r2SCAN+rVV10 gives a short-circuited Ru(0001)/wurtzite AlN(0001)/Ru(0001) capacitor (8 cation planes thick, hcp Ru strained to fit the film, abrupt single-domain model, with 1/3 H added for each outermost cation at its top interface, polarized toward the top interface, at the interface that the polarization points toward) (remark: not checked against measurements) a greatest height of the film's N beyond its outermost cations of -0.62 Å.
r2SCAN+rVV10//rev-vdW-DF2 predicts that SiHCl₃* → SiCl₃* + H* over Ni-terminated δ-phase Ni₂Si(100) (setting b < a < c) carrying 22.9 Ni atoms nm⁻² (periodic surface cell of 1.05 square nanometres) (remark: the same calculation in rev-vdW-DF2 missed its lab check on clean surfaces' barriers; may include the slab's own magnetism; an adsorbed state may be short-lived; it may split as it lands; the saddle is mainly another motion than the bond's breaking) has an activation barrier from the adsorbed reactant of 0.05 eV.
DD-PBE0 on HSE06 geometries predicts that an Y–vacancy defect pair (Y_{Hf}–V_{O}) in zircon-type HfSiO₄ (charge 0, spin 1/2, about Cs symmetry, nucleus: Y with 7 O at 2.17 to 2.36 Å, part of the defect, 3.66 Å from the atom with the most spin) (remark: this charge is never the stable one; the isotropic part lacks core polarization) has an isotropic ⁸⁹Y hyperfine coupling a of -10.9 MHz and an axial ⁸⁹Y hyperfine coupling b (A∥ = a + 2b) of -2.44 MHz.
LAK on r2SCAN geometries gives a Ga atom (neighbours O at 1.84, 1.89, 1.92, 2.06 and 2.09 Å; nearest metal Ga at 2.88 Å; 2.98 Å from the defect) at an O vacancy (charge +1; the missing O was bonded to 4 Ga; nearest metals Ga at 1.8 Å, Ga at 2.0 Å, Ga at 2.2 Å, Ga at 2.4 Å and Ga at 3.0 Å) in a-Ga-Zn-O (cation ratio Ga:Zn = 5:1) (remark: not checked against measurements; a learned potential made the glass; the isotropic part lacks core polarization; this form is never the stable one in HSE06) an isotropic ⁶⁹Ga hyperfine coupling of 120 MHz, a principal ⁶⁹Ga hyperfine value (smallest in size) of 116 MHz, a principal ⁶⁹Ga hyperfine value (middle in size) of 116 MHz and a principal ⁶⁹Ga hyperfine value (largest in size) of 128 MHz.
harmonic transition-state theory on RPBE//rev-vdW-DF2 predicts that the reaction cyclo[CH(SiH3)CHCHCHCH]* → cyclo[CH(SiH2)CHCHCHCH]* + H* on Si-terminated Mo5Si3(110) (remark: it probably has a faster way to split; no saddle was found on the path) has a log10 of the forward rate constant in s⁻¹ (200 °C) of 11.3, a log10 of the forward rate constant in s⁻¹ (300 °C) of 11.7, a log10 of the forward rate constant in s⁻¹ (400 °C) of 12.0, a log10 of the backward rate constant in s⁻¹ (300 °C, per site at unit coverages) of 4.1 and a log10 of the reaction probability per collision from the gas (300 °C) of -4.5.
PBEsol gives the band of the antisymmetric C-H stretch of CH3 bonded to O (6 modes per cell) at the reacting site after the step O-H* + Si(nPr)(OMe)3 → O-Si(OMe)3* + C3H8 on amorphous SiO₂ surface model (OH coverage = 4.1 nm⁻²) (slab model with a cell area of 1.5 nm²) (remark: such values missed their lab check in r2SCAN+rVV10; one small patch, and a learned potential made the glass; the product may have lower forms) a harmonic wavenumber (intensity-weighted mean) of 3024 cm-1.
rev-vdW-DF2 gives the band of the symmetric Rh-N stretch of N bonded to two C and two Rh (mixed with the motion of the slab's own bonds; one mode per cell) at the reacting site before the step NMe2* + H* → HNMe2 (earlier: HNMe2 dissociates at a bond to H) on bare Rh(111) surface (slab model with a cell area of 1.0 nm²) a mean length of the stretching bonds of 2.091 Å.
transition-state theory on rev-vdW-DF2//r2SCAN+rVV10 gives the ligand transfer F* + SiCl3(CH3) → Cl* + SiFCl2(CH3), which hands Cl to a top Si atom (originally bonded to 3 N and 1 F) on F/NH-terminated β-Si₃N₄(0001) (6.0 F/nm², 6.0 NH/nm²) (in-plane supercell area: 1.50 nm2) (remark: r2SCAN+rVV10 missed its lab check on barriers) a log10 of the rate of crossing the barrier in s⁻¹ (from the gas at 1 Torr, per free site, 150 °C) of -23.3, a log10 of the rate of crossing the barrier in s⁻¹ (from the gas at 1 Torr, per free site, 250 °C) of -18.8, a log10 of the rate of crossing the barrier in s⁻¹ (from the gas at 1 Torr, per free site, 350 °C) of -15.7, a log10 of the rate constant of crossing the barrier in s⁻¹ (from the adsorbed state, 150 °C) of -15.4, a log10 of the rate constant of crossing the barrier in s⁻¹ (from the adsorbed state, 250 °C) of -10.3 and a log10 of the rate constant of crossing the barrier in s⁻¹ (from the adsorbed state, 350 °C) of -6.8.
DD-PBE0 on HSE06 geometries gives a F–Nb defect pair (F_{O}–Nb_{Hf}) in m-HfO₂ (charge 0, spin 1, on the O site with 3 Hf at a mean 2.08 Å, about C1 symmetry, nucleus: Nb with 6 O at 2.09 to 2.27 Å and 1 F at 2.22 Å, part of the defect and with the most spin) a net spin on the atom (in its Voronoi cell) of 1.506 electrons.
DD-r2SCAN predicts that a Zn dopant on an In site (Zn_{In}) in bixbyite In₂O₃ (6-fold O-coordinated In site, mean distance 2.19 Å, total magnetic moment 2 μB for q = +1 and 1 μB for q = 0) (remark: the same atoms are lower as another defect; the host also self-traps holes; such values missed their lab check) has a vertical emission energy if radiative (hole capture at charge 0) of 0.19 eV and a vertical photoionization energy (hole release from charge +1) of 2.32 eV.
r2SCAN on HSE06 geometries gives an As–Zn defect pair (As_{N}–Zn_{Ga}) in α-GaN (charge 0, spin 1/2, about Cs symmetry, nucleus: Zn with 3 N at 1.96 Å and 1 As at 2.37 Å, part of the defect, 2.37 Å from the atom with the most spin) (remark: the isotropic part lacks core polarization) an isotropic ⁶⁷Zn hyperfine coupling a of -32.2 MHz and an axial ⁶⁷Zn hyperfine coupling b (A∥ = a + 2b) of 12.1 MHz.
r2SCAN gives an O atom (neighbours Zn at 1.88 Å (which has 4 O), Zn at 1.96 Å (3 O), Ga at 1.98 Å (6 O), Zn at 2.09 Å (4 O); 2.62 Å from the defect) at interstitial H (charge -1; as H on metal; nearest metals Zn at 1.6 Å, Zn at 1.8 Å, Zn at 2.9 Å, In at 3.3 Å and Ga at 3.5 Å) in amorphous multicomponent oxide with In, Ga and Zn cations in a mole ratio of 1:2:1 (remark: not checked against measurements; a learned potential made the glass; usually not the lowest form at this charge; includes a lasting rearrangement of the glass; without the cell's charged background, about 0.2 eV higher per unit of positive charge; with the core hole its sign may differ) an initial-state O 1s binding-energy shift (relative to its element's mean in the defect-free film) of -0.15 eV and an initial-state O 1s binding-energy shift (relative to the same atom without the defect) of 0.48 eV.
HSE06 ΔSCF on r2SCAN geometries gives a S–vacancy defect pair (S_{O}–V_{Ga}) in beta-Ga₂O₃ (C2/m) (charge -3, on the Ga site with 4 O at 1.84 to 1.87 Å, the Ga site with 4 O at 1.84 to 1.87 Å, the Ga site with 4 O at 1.84 to 1.87 Å and the O site with 3 Ga at 1.84 to 1.94 Å, atom: O with 3 Ga at 1.89 to 1.93 Å, 2.0 Å from the defect) (remark: such values missed their lab check) a core-level O 1s binding-energy shift (relative to the same site in the perfect crystal) of -2.03 eV and a core-level O 1s binding-energy shift (relative to the mean over O's sites in the perfect crystal) of -1.93 eV.
r2SCAN+rVV10 predicts that the etch step *AlCl + HCl(g) → *AlCl-Cl + H (on 1 N), where Cl is shared with Al (HCl splitting its H-Cl bond; once the site has reacted with 1 HCl) on pristine AlN(10-10) (lateral cell size: 0.93 nm²) has a highest occupied level of the slab (before the step, relative to vacuum) of -6.24 eV and a lowest unoccupied level of the slab (before the step, relative to vacuum) of -3.24 eV.
r2SCAN on HSE06 geometries gives a N–Cu defect pair (N_{O}–Cuᵢ) in alpha-Al₂O₃ (charge +2, spin 1, about C1 symmetry, nucleus: O with 4 Al at 1.90 to 2.09 Å and 1 Cu at 1.94 Å, 1.94 Å from the atom with the most spin, mean of 2 alike) (remark: in a test radical the isotropic part was over 25% off the all-electron value) an isotropic ¹⁷O hyperfine coupling a of -23.7 MHz and an axial ¹⁷O hyperfine coupling b (A∥ = a + 2b) of -13.0 MHz.
HSE06 gives a Ga–Zn defect pair (Ga_{As}–Zn_{Ga}) in cubic GaAs (most stable configuration of each charge state) (remark: the spin is unsure; a charge isn't stable at this strain) a transition level above the valence band top at -2% biaxial strain in the (001) plane in the most favourable orientation (+1/0) of -0.065 eV and a transition level above the valence band top at +2% biaxial strain in the (001) plane in the most favourable orientation (+1/0) of -0.049 eV.
r2SCAN gives a Ga atom (bonded to 4 O; to 5 O without the defect; 2.42 Å from the defect) at an O vacancy (charge +2; the missing O was bonded to 4 Ga; nearest metals Ga at 2.1 Å, Ga at 2.3 Å, Ga at 2.4 Å, Ga at 2.7 Å and Ga at 3.1 Å) in amorphous In-Ga oxide (In:Ga = 1:5) (remark: not checked against measurements; a learned potential made the glass; includes a lasting rearrangement of the glass; without the cell's charged background, about 0.2 eV higher per unit of positive charge; with the core hole its sign may differ) an initial-state Ga 1s binding-energy shift (relative to its element's mean in the defect-free film) of -0.02 eV and an initial-state Ga 1s binding-energy shift (relative to the same atom without the defect) of 0.04 eV.
r2SCAN ΔSCF on r2SCAN+rVV10 geometries gives a C atom (in C9H15Pt; bonded to H, 2 C and Pt; one of 3 alike) of the adsorbed product of the step Pt(MeCp)Me3 → C9H15Pt* + H* (Pt(MeCp)Me3 dissociates at a C-H bond of the ring's methyl) on p(2×2)-O/Pt(111) (0.25 ML, fcc hollow) (adsorption density 0.94 nm⁻²) (remark: its lab check passed, but had no case like this; the program warned about the relaxation's electronic state; the product may have lower forms) a core-level C 1s binding energy (from the Fermi level, calibrated to one measured line) of 284.27 eV.
rev-vdW-DF2 gives H₂O* → OH* + H* on EtCp-precovered Ir(111) (1.9 EtCp/nm²) (periodic surface cell of 1.61 square nanometres) (remark: not checked against measurements) a reaction energy (each species adsorbed separately) of 0.28 eV.
harmonic transition-state theory on optB88-vdW//rev-vdW-DF2 gives the reaction CO* → C* + O* on Mo(110) precovered with 8.9 Cl per nm² (1.12 nm² cell) (remark: the same calculation in rev-vdW-DF2 missed its lab check on clean surfaces' barriers; the barrier may be too high, as the path starts above the reactants' lowest state; any barrier to entering the layer is left out) a log10 of the reaction probability per collision from the gas (300 °C, if the layer doesn't block it) of -8.2.
DD-RSH-CAM predicts that a Rh dopant on a Sb site (Rh_{Sb}) in orthorhombic Sb₂Se₃ (Wyckoff position 4c, coordinated by 5 Se at an average distance of 2.84 Å) (remark: less sure for a partly filled d or f shell; a charge may not be stable) has a transition level above valence band (-1/-4) of 1.28 eV and a transition level below conduction band (-1/-4) of 0.09 eV.
rev-vdW-DF2 gives a single Pd adatom on 4H-SiC(0001), with one H on each top Si atom (surface reaction allowed) (remark: the same calculation in r2SCAN+rVV10 missed its lab check; it reacts with the surface, and a lower structure may well be missing) a binding energy against the free atom (positive if bound) of 2.44 eV.
ωB97M-V//r2SCAN+rVV10 predicts that the etch reaction CdF2(s) + HI(g) → CdFI(g) + HF(g) of solid CdF₂ (Fm-3m) (remark: only r2SCAN+rVV10 has a lab check's verdict) has an overall reaction energy per atom removed of 1.89 eV.
HSE06 predicts that an Y–Y defect pair (Y_{Hf}–Y_{Zr}) in HfZrO₄ (Pc) (polar orthorhombic phase, Hf and Zr in alternate (001) planes, charge -1, spin 1/2, about C1 symmetry, nucleus: O with 2 Hf at 2.12 to 2.16 Å, 1 O at 2.36 Å and 1 Y at 2.38 Å, with the most spin) (remark: this charge is never the stable one) has a principal ¹⁷O hyperfine value (smallest in size) of 51.9 MHz, a principal ¹⁷O hyperfine value (middle in size) of 53.2 MHz, a principal ¹⁷O hyperfine value (largest in size) of -257 MHz and a core-polarization part of the isotropic ¹⁷O hyperfine coupling of 88.3 MHz.
ωB97X-D3(BJ) predicts that the transition state of the gas-phase reaction MoH2Cp2 + HOSiH2OSiH2OH → MoH(OSiH2OSiH2OH)Cp2 + H2 (singlet path; path: direct proton transfer from the second OH; second reactant: a molecular model of a pair of neighbouring silanols; surface modeled: silica) has a Mo-O distance (forming bond) of 4.12 Å, a Mo-O Mayer bond order (forming bond) of 0.00, a H-H distance (forming bond) of 0.80 Å, a H-H Mayer bond order (forming bond) of 0.77, a H-O distance (forming bond) of 1.78 Å and a H-O Mayer bond order (forming bond) of 0.11.
r2SCAN ΔSCF on r2SCAN+rVV10 geometries predicts that a C atom (in CH3Al; bonded to 3 H and Al) of the adsorbed product of the step AlMe2* → AlMe* + Me* (earlier: AlMe3 monomer dissociates at its bond to Me) on bare Ge(100), with buckled dimers (p(2×2)) (coverage 0.78 per nm²) (remark: not checked against measurements; the product may have lower forms) has a core-level C 1s binding-energy shift (relative to C bonded to 3 H and Al in gaseous AlMe3) of -1.22 eV, an initial-state part of the C 1s shift (relative to C bonded to 3 H and Al in gaseous AlMe3) of 0.94 eV and a final-state (screening) part of the C 1s shift (relative to C bonded to 3 H and Al in gaseous AlMe3) of -2.16 eV.
transition-state theory on ωB97M-V//r2SCAN+rVV10 predicts that the reaction OH* + NH3 → NH2* + H2O (surface group's replacement) on hydroxylated anatase TiO₂(001) surface with a terminal OH density of 4.7 nm⁻² (1.28 nm² simulation cell) (remark: not checked against measurements; a barrierless path may exist; the barrier may be largely the molecule's release from another site; the products lie above the transition state) has a log10 of the rate constant of crossing the barrier in s⁻¹ (from the adsorbed state, 300 °C) of 3.0 and a log10 of the rate constant of crossing the barrier in s⁻¹ (from the adsorbed state, 400 °C) of 4.5.
TASK on r2SCAN geometries gives Si_Sn-doped Zn₂SnO₄ (P₄₁₂₂) at 12.5% site fraction, 1.5×10²¹ Si/cm³ (periodic neutral impurities, r2SCAN lattice of the undoped host, spin-orbit coupling neglected) (remark: not checked against measurements) a band velocity relative to the undoped band's (corrected for the array's band folding, conduction band, at the level that one electron per dopant would reach) of 1, a spectral weight kept by the unfolded band (conduction band, at the level that one electron per dopant would reach) of 96 %, a share of the band on Si (conduction band, at the level that one electron per dopant would reach) of 0.5 % and a share of the band on the replaced atom before doping (conduction band, at the level that one electron per dopant would reach) of 3.1 %.
rev-vdW-DF2 gives Ag in place of one Ru atom 4.2 Å below the Al/Ru-terminated RuAl(110) surface a height of Ag above the clean surface's top atoms of -4.20 Å, a displacement of Ag from the lattice site of 0.02 Å, a distance from Ag to the nearest Al of 2.67 Å, a distance from Ag to the nearest Ru of 2.94 Å, a Bader charge of Ag of -1.02 e and a largest displacement of a host atom of 0.14 Å.
r2SCAN with semicore states gives an In atom (bonded to 6 O at 2.12 to 2.23 Å) in a-In-Zn-O (cation ratio In:Zn = 5:1) (non-defective cell, melt-quench realization 7) (remark: such values missed their lab check, which had only other elements; a learned potential made the glass) a quadrupole coupling C_Q of ¹¹⁵In of 183 MHz.
r2SCAN gives C on O's site next to Y on Zr's site in monoclinic ZrO2 (P21/c) (charge +2, at a 3-fold site of O, C1 symmetry, atom: the defect's C, with 2 O, 2 Zr and 1 Y as neighbours) an on-site force constant (stiffest axis, with all other atoms held) of 34.2 eV/Å², an on-site force constant (middle axis, with all other atoms held) of 26.0 eV/Å² and an on-site force constant (softest axis, with all other atoms held) of 9.02 eV/Å².
r2SCAN+rVV10 predicts that tetragonal (P42/nmc) Hf0.25Zr0.75O2 with Sc on 6.25% of the cation sites and compensating vacancies on 1.56% of the O sites (stress-free, one quasi-random Zr23Hf7Sc2O63 cell) (remark: this method missed its lab check) has an energy relative to the polar Pca21 phase of 19.5 meV per formula unit.